Simulation summary

compound; method; remark; result
In0.8125Ga0.1875As/In0.5625Al0.4375As on InP(001); HSE06 with spin–orbit coupling; -; "CBO (second layer − the first layer) 0.558 eV; VBO (first layer − the second layer) 0.313 eV; calculated bandgap of the first layer 0.421 eV; calculated bandgap of the second layer 1.293 eV"
diamond(111) with an YCu₅ overlayer; r2SCAN; -; interfacial energy γ 2.89 J/m²
cubic zirconia(110) covered by cubic potassium tantalate (110); r²SCAN+rVV10; -; "interfacial work of separation 1.79 J/m²; closest atomic contact across the interface 1.91 angstrom; interfacial dipole 0.73 eV"
monolayer MoSSe (Se side down) on Au(100); r²SCAN+rVV10; -; "unrelaxed interfacial cleavage energy 0.721 J/m²; out-of-plane spacing between the 2D layer and the electrode 2.771 angstrom; contact work function 5.176 eV; vacuum level shift on adding the 2D layer 0.146 eV"
AlGaAs₂(110) with a ruthenium overlayer; r2SCAN; -; interfacial energy γ 1.30 J/m²
orthorhombic zinc germanium nitride (010) on a hafnium oxide (210) [Pca2₁] substrate; r²SCAN+rVV10 with HSE06 band edges; -; "VBO (film − the substrate) 1.44 eV; CBO (film − the substrate) -1.34 eV"
C2/c BiO2(100) on F-43m BN(110); r²SCAN+rVV10; -; "interfacial work of separation 0.27 J/m²; closest atomic contact across the interface 3.00 angstrom; interfacial dipole 0.00 eV"
Os₃Ta/hafnium oxide interface; r2SCAN; "a learned potential made the glass; this method failed a lab check: effective work function on HfO₂"; effective gate work function φ_m,eff 4.127 eV